We ran r2SCAN on NiAl3 [Pnma] and found that its formation enthalpy is -0.41 eV atom⁻¹. In experiments on it, the formation enthalpy is -152 kJ/mol (ε, 298 K).
When BeCo2O4 [Pnma] is calculated with r2SCAN, the formation enthalpy is -1.80 eV atom⁻¹.
When TlHf5N4 [R-3m] is calculated with r2SCAN, the formation enthalpy is -1.51 eV atom⁻¹.
When TiPt5P [P4/mmm] is calculated with r2SCAN, the formation enthalpy is -0.73 eV atom⁻¹.